crystal  case  method  remark  O-H stretching vibration wavenumber without anharmonic correction [cm^-1]  d(O–H) [Å]  Bader charge on H [e]
a-InGaZnO4 with interstitial H  q = -1, O–H group with O–Zn = 2.00 Å, O–In = 2.14, 2.32 Å, H···O = 1.67 Å to the next O  DFT (r2SCAN)  a learned potential made the glass; this method's wavenumbers just missed their lab check  3056  0.997  0.63
interstitial hydrogen in amorphous gallium zinc oxide (Ga:Zn = 1:2)  q = -1, O–H group with O–Ga = 1.94, 1.99 Å and H···O = 2.0 Å to the next O  DFT (r2SCAN)  a learned potential made the glass; this method's wavenumbers just missed their lab check  3562  0.974  0.59